With transition-state theory on rev-vdW-DF2//r2SCAN+rVV10, we obtain for H2 adsorbed on a full inhibitor layer of bis(dimethylamino)dimethylsilane (bound by SiMe2(NMe2)2 → SiC6H17N2* + ½ H2; 1.9 per nm²) on clean ruthenium (0001) surface (10 Pa gas pressure, 1.57 nm² cell) (remark: r2SCAN+rVV10 missed its lab check on layers' densities and losses; the reference surface relaxed to a lower form) a log10 of the equilibrium fractional coverage by the intact molecule at 250 °C, ignoring reactions of -8.8.